| Crystal | Symmetry | System | Theory | Remark | Result | measured |
|---|---|---|---|---|---|---|
| Ba$_{6}$Ge$_{2}$O | P2$_{1}$/c, #14 | - | DFT-r2SCAN | - | ρ 4.80 g cm⁻³; E$_{compound}$ − E$_{competing}$ phases 59 meV/atom; cohesive energy E$_{c}$ 3.53 eV per atom | - |
| tetragonal Ba2YCu3O6 | P4/mmm | interstitial O | DFT-r2SCAN | - | interstitial oxygen binding energy 1.12 eV; excess volume of the cell with one added O atom over the pristine cell 0.1 Å^3; net spin moment change of the simulation cell after inserting one oxygen atom 0.00 Bohr magnetons; magnitude of the relaxation volume of a single O interstitial 0.1 Å^3 | - |
| Cs$_{4}$GeO$_{4}$ | C2/c, #15 | - | DFT-HSE06 | - | calculated min. direct gap 4.20 eV; calculated E$_{g}$^SOC 4.08 eV; ρ 5.00 g cm⁻³; E$_{compound}$ − E$_{competing}$ phases -30 meV/atom | - |
| Mn$_{5}$GeB$_{2}$(102) | I4/mcm, #140 | - | DFT-r2SCAN | - | work function 4.35 eV | - |
| Ca$_{2}$Ag$_{3}$SbO$_{6}$ | C2/m, #12 | - | DFT-HSE06 | - | calculated min. direct gap 2.63 eV; calculated E$_{g}$^SOC 2.55 eV; ρ 5.52 g cm⁻³; E$_{compound}$ − E$_{competing}$ phases -55 meV/atom | - |
| Bi$_{2}$Cd$_{3}$OF$_{10}$ | Pm, #6 | - | r2SCAN+rVV10 | - | compression modulus 95 GPa | - |
| HfMo2O6 | P21/c | (11-1) surface | DFT-r2SCAN | - | work function 5.28 eV | - |
| MgPtMoO6 | P-421m | - | DFT-r2SCAN | - | G 72 GPa; elastic modulus 192 GPa | - |
| Fe2O3 | Pbca | - | DFT-r2SCAN | - | magnetic moment per atom 0.00 μB/atom | Fe2O3 (γ, spinel with vacant octahedral sites, Fd-3m): saturation moment per atom 0.495 μB (per Fe8/3O4 formula unit) |
| calcium iron niobium oxide (Ca$_{2}$FeNbO$_{6}$) | P2$_{1}$/c, #14 | - | r2SCAN+U | - | calculated E$_{g}$ 2.57 eV | - |
| Sc$_{4}$AsSe$_{3}$ | I4/mmm, #139 | - | DFT-r2SCAN | - | G 52 GPa; elastic modulus 130 GPa | - |
| Al$_{4}$Ge$_{3}$O$_{12}$ | I222, #23 | - | a search for surface states (r2SCAN) | may differ on a face or cut of like energy | calculated energy range of the band gap covered by surface states 0.56 eV; calculated intrusion of filled surface bands into the bulk gap 0.46 eV; calculated band gap narrowing due to unoccupied surface states 0.10 eV | - |